Calculated properties

Compound	Symmetry	Case	Method	Result
C13H10N4O5	C2	-1.5% biaxial strain in the (010) plane	r²SCAN+D3(BJ)-ATM	theoretical band gap 2.02 eV
ordered Mg0.5Zn0.5O	Pmmn, orthorhombic	-	PBEsol	volume 9.5 Å^3/atom
Zn2SeO	P-4m2	-	PBEsol+U	directionally averaged hole effective mass (harmonic mean) 0.569 m_e; modulus of rigidity (Hill average) 36.80 GPa; Hill-averaged Young's modulus 98.00 GPa; C11 167.2 GPa; C12 72.02 GPa
C10H10AuN2S8	P-1	-	LDA	theoretical band gap 0.27 eV